First-principles data

1. monoclinic hafnium oxide [#14], Ca$_{\mathrm{Hf}}$-H$_{\mathrm{i}}$ associate, charge 0, spin 1/2, about C1 symmetry, nucleus: Hf with 7 O at 2.07 to 2.16 Å, 2.07 Å from the atom with the most spin: HSE06 (remark: this charge is never the stable one; the isotropic part lacks core polarization) ¹⁷⁷Hf HFC principal value A$_{ii}$ (lowest in magnitude) -21.1 MHz, ¹⁷⁷Hf A-tensor eigenvalue of intermediate magnitude -23.4 MHz, largest-magnitude principal value of the ¹⁷⁷Hf hyperfine tensor -24.0 MHz